Simulation summary

Crystal & Symmetry & Method & Inverse range of the screening [Å⁻¹] \\
\hline
HgMg$_{3}$Te$_{4}$ & P$\bar{4}$3m, no. 215 & a fit to the RPA's screening (on r2SCAN's bands) & 1.09 \\
Mg$_{3}$CaO$_{4}$ & Cmmm, no. 65 & a fit to the RPA's screening (on r2SCAN's bands) & 1.45 \\
Ga2Se3 & P61 & a fit to the RPA's screening (on r2SCAN's bands) & 1.19 \\
HgAg$_{2}$GeSe$_{4}$ & I$\bar{4}$, no. 82 & a fit to the RPA's screening (on r2SCAN's bands) & 1.18 \\
RuC$_{4}$O$_{4}$ (ruthenium tetracarbonyl) & Ibam, no. 72 & a fit to the RPA's screening (on r2SCAN's bands) & 1.25 \\
Mg3ZnTe4 & I-42m & a fit to the RPA's screening (on r2SCAN's bands) & 1.11 \\
Sb2Si3O9 & P63/m & a fit to the RPA's screening (on r2SCAN's bands) & 1.35 \\
CdCa$_{2}$As$_{2}$ & Cmc2$_{1}$, no. 36 & a fit to the RPA's screening (on r2SCAN's bands) & 1.20 \\
Mg8Cd7SnTe4Se12 & P1 & a fit to the RPA's screening (on r2SCAN's bands) & 1.14 \\
HgAg$_{2}$SiSe$_{4}$ & Pmn2$_{1}$, no. 31 & a fit to the RPA's screening (on r2SCAN's bands) & 1.20 \\
Ti$_{4}$PbCa$_{3}$O$_{12}$ & Pm, no. 6 & a fit to the RPA's screening (on r2SCAN's bands) & 1.42 \\
AlSb (aluminium antimonide) & F$\bar{4}$3m, no. 216 & a fit to the RPA's screening (on r2SCAN's bands) & 1.12 \\